First-principles data

Crystal	Case	Method	Remark	Result
wurtzite-type ZnO containing 4.17 at.% substitutional selenium on an anion basis	stress-free, Zn48O46Se2 cell, single domain	HSE06 hybrid DFT	the same calculation in r2SCAN+rVV10 missed its lab check	piezoelectric strain coefficient d33 9.5 pm/V; piezoelectric strain coefficient d31 -4.6 pm/V; piezoelectric strain coefficient d15 -10.0 pm/V; substrate-clamped piezoelectric response d33,f along c 5.26 pm/V
polar orthorhombic (Pca21) HfO2 with V on 6.25% of the cation sites and N on 3.12% of the anion sites	stress-free, one quasi-random Hf30V2O62N2 cell, single domain, axis 1 the long one and 3 along the polarization as counted from fluorite	DFT-LDA	not checked against measurements	piezoelectric strain coefficient d33 -3.0 pm/V; piezoelectric strain coefficient d31 -4.8 pm/V; piezoelectric strain coefficient d32 -2.3 pm/V; piezoelectric strain coefficient d15 -5.2 pm/V; piezoelectric strain coefficient d24 7.1 pm/V; substrate-clamped piezoelectric response d33,f along c -5.07 pm/V
polar orthorhombic ZrO2 (space group Pca2_1) with 6.25% of the cations replaced by Al and 3.12% by W	stress-free, one quasi-random Zr29Al2WO64 cell, single domain, axis 1 the long one and 3 along the polarization as counted from fluorite	DFT (PBEsol)	not checked against measurements; uncertain, as one strain is very soft	piezoelectric strain coefficient d33 -3.9 pm/V; piezoelectric strain coefficient d31 -7.3 pm/V; piezoelectric strain coefficient d32 -3.5 pm/V; piezoelectric strain coefficient d15 -7.8 pm/V; piezoelectric strain coefficient d24 12.6 pm/V
Mg-Zr co-doped wurtzite AlN with 16.7% Mg and 16.7% Zr on the cation sites	stress-free, one quasi-random Al32Mg8Zr8N48 cell, single domain	DFT (PBEsol)	the same calculation in r2SCAN+rVV10 missed its lab check	piezoelectric strain coefficient d33 20.6 pm/V; piezoelectric strain coefficient d31 -7.5 pm/V; piezoelectric strain coefficient d15 -3.6 pm/V; substrate-clamped piezoelectric response d33,f along c 11.97 pm/V
wurtzite Zn0.67Mg0.33O with S on 2.08% of the anion sites	stress-free, one quasi-random Zn32Mg16O47S cell, single domain	r2SCAN meta-GGA	the same calculation in r2SCAN+rVV10 missed its lab check	piezoelectric strain coefficient d33 14.1 pm/V; piezoelectric strain coefficient d31 -6.5 pm/V; piezoelectric strain coefficient d15 -10.5 pm/V; substrate-clamped piezoelectric response d33,f along c 7.21 pm/V
w-AlN with 25% La on the cation sublattice, ordered as complete columns parallel to c	stress-free, Al36La12N48 cell, single domain	r2SCAN+rVV10	this method missed its lab check	piezoelectric strain coefficient d33 3.3 pm/V; piezoelectric strain coefficient d31 -1.8 pm/V; piezoelectric strain coefficient d15 -7.1 pm/V; substrate-clamped piezoelectric response d33,f along c 2.48 pm/V
wurtzite GaN with Sr on 4.17% of the cation sites and Hf on 4.17% of the cation sites	stress-free, one quasi-random Ga44Sr2Hf2N48 cell, single domain	r2SCAN meta-GGA	the same calculation in r2SCAN+rVV10 missed its lab check	piezoelectric strain coefficient d33 3.7 pm/V; piezoelectric strain coefficient d31 -1.8 pm/V; piezoelectric strain coefficient d15 -3.4 pm/V; substrate-clamped piezoelectric response d33,f along c 2.67 pm/V
wurtzite Zn0.67Mg0.33O doped with Sc (4.17% of cation sites), charge-compensated by cation vacancies (2.08% of cation sites)	stress-free, one quasi-random Zn29Mg16Sc2O48 cell, single domain	DFT-LDA	the same calculation in r2SCAN+rVV10 missed its lab check; functionals disagree widely	piezoelectric strain coefficient d33 23.8 pm/V; substrate-clamped piezoelectric response d33,f along c 11.38 pm/V